Calculated properties

1. Ta(NMe2)5 adsorbed on Ge(100)-(2×1), with one Cl on each dimer atom, undissociated, 0.78 molecules/nm²: r²SCAN+rVV10 (remark: the gap nearly closes, so it's sensitive to the cell and method) min. nonbonded d(Ta···Cl), Ta in adsorbate, Cl in surface 3.98 Å, largest change in Ta-N bond length on adsorption 0.013 Å